Si(111) capped by a monolayer of H, one on each topmost Si, etch step (*Si)GeBr3 + Br(g) → *Si• + GeBr4(g) (Br• breaking the last Ge-Si back bond, from the Ge side), 1.15 nm² slab cell; HSE06-D3(BJ)//r²SCAN+rVV10 (remark: this method missed its lab check on barriers; a barrierless path may exist; its electronic state is in doubt; semilocal DFT tends to lower or remove radicals' barriers); reaction barrier with respect to the adsorbed reactant 0.70 eV; reverse reaction barrier with the products still adsorbed 1.12 eV; max_(i<j) (E$_{j}$ − E$_{i}$) along the reaction path, including desorption 0.70 eV
H-terminated Ge(100)-(2×1) with one H per dimer atom, reaction Ge-H* + SiH3(NiPr2) → Ge-SiH3* + HNiPr2 (ligand exchange on a hydrogen-ended surface), in-plane supercell area 1.28 nm²; HSE06-D3(BJ)//r²SCAN+rVV10 (remark: not checked against measurements); E$_{act}$, greatest rise from an energy minimum to a first-order saddle point 0.52 eV; ΔE‡ measured from the infinitely separated reactants -0.08 eV; activation energy of the reverse step, largest rise from a minimum to a saddle 0.55 eV
otherwise clean (10$\bar{1}$0)-oriented AlN surface, reaction Ga(CH3)2* → GaCH3* + CH3* (decomposition of an adsorbed fragment; the group's CH3 moves to a surface Al atom that is three or more bonds from its site, and its Ga atom bonds to a surface N atom that is two bonds from its site) at two bonded surface atoms (Al-H and N-Ga(CH3)2), in-plane supercell area 1.23 nm²; HSE06-D3(BJ)//r²SCAN+rVV10 (remark: r2SCAN+rVV10 missed its lab check on barriers); activation energy 0.28 eV; backward reaction barrier 0.30 eV
β-Si3N4(0001) with 6.0 NH2 and 6.0 NH per nm², etch step (*N)SiF3 + HF(g) + H2O(g) → *NH + H2O(g) + SiF4(g) (HF breaking the last Si-N back bond, with H2O as the proton's relay; once the site has reacted with 2 HF; the site also has a dative bond), 1.50 nm² cell; ωB97M-V//r²SCAN+rVV10 with a CCSD(T) cluster correction (remark: r2SCAN+rVV10 missed its lab check on barriers; the reference surface relaxed to a lower form); reaction barrier with respect to the adsorbed reactant 1.52 eV; relative energy of the transition state, with the separated reactants as zero 0.29 eV; reverse reaction barrier with the products still adsorbed 2.17 eV; max_(i<j) (E$_{j}$ − E$_{i}$) along the reaction path, including desorption 1.52 eV
alpha-cristobalite SiO$_{2}$ (101) surface, single silanol coverage 4.9 /nm², reaction O-Cr(acac)2* + H2O → O-Cr(OH)(acac)* + Hacac (co-reactant's ligand exchange; following O-H* + Cr(acac)3 → O-Cr(acac)2* + Hacac; the grafted Cr is bonded to one O and one OH of the surface), in-plane supercell area 1.63 nm²; r²SCAN+rVV10 (remark: this method missed its lab check on barriers; a lower path may exist; the saddle may be that of another motion); activation energy with respect to the adsorbed reactant 1.13 eV; ΔE‡ measured from the infinitely separated reactants 0.24 eV; reverse activation barrier measured from the adsorbed final state 0.05 eV
fluorinated m-HfO$_{2}$($\bar{1}$11) with 18.3 F/nm², ligand transfer F* + SiCl(CH3)3 → Cl* + SiF(CH3)3, which hands Cl to a top Hf atom (originally bonded to 5 F and 3 O), 1.31 nm² slab cell; r²SCAN+rVV10 (remark: this method missed its lab check on barriers; a lower path may exist; a surface atom is also pulled from its site; the starting site has a lower form; the surface is metastable, as it has a lower form); reaction barrier with respect to the adsorbed reactant 1.53 eV; relative energy of the transition state, with the separated reactants as zero 0.92 eV; reverse reaction barrier with the products still adsorbed 0.72 eV; max_(i<j) (E$_{j}$ − E$_{i}$) along the reaction path, including desorption 1.53 eV
unpassivated, adsorbate-free Si(001) surface, 2×1, reaction PH3(g) → PH2* + H* (dissociative adsorption) at neighbouring atoms of two dimers in one row (bare Ge and bare Ge), in-plane supercell area 2.36 nm²; r²SCAN+rVV10 (remark: this method missed its lab check on barriers; a state with two lone dangling bonds may have a lower, spin-polarized form; the adsorbed state is at another site); activation energy with respect to the adsorbed reactant 0.84 eV
clean strained-Si (001) surface (2×1, +3.0% in-plane strain), reaction C (second layer) + Si (top layer) → C (top layer) + Si (second layer) (direct exchange between the top two layers; the two bonded atoms swap places directly, with no adatom or vacancy to help), in-plane supercell area 2.51 nm²; r²SCAN+rVV10 (remark: not checked against measurements; a bare dimer is flat rather than buckled in some state; a structure isn't fully relaxed; its electronic state is in doubt; on this stretched face a flat dimer may be lower; the path was followed in a higher electronic state; the reference surface relaxed to a lower form; the surface rearranged as it relaxed); activation energy 1.32 eV